amorphous SiO2 with 4.1 Si-CH3 groups/nm², C atom (in a molecule with no bond to the surface; bonded to 3 H and C) of intact adsorbed Si(nPr)(OMe)3, surface concentration Γ = 0.69 nm⁻²; PBEsol ΔSCF on r2SCAN+rVV10 geometries (remark: its lab check passed, but had no case like this; one small patch, and a learned potential made the glass); core-level C 1s binding energy (from the vacuum level of the adsorbate-free surface, calibrated to one measured line): 289.44 eV
an interstitial O2 molecule in amorphous InGaZnO4 (cooled at 3 K/ps), at a site beside a void where it rests at charge 0 as a triplet O2 molecule, with O bonded to Zn at 2.43 Å, and O bonded to no metal; HISS (remark: a learned potential made the glass; not checked against measurements, and a related check on crystals missed; one site in one model; includes a lasting rearrangement of the glass); effective correlation energy U: 0.28 eV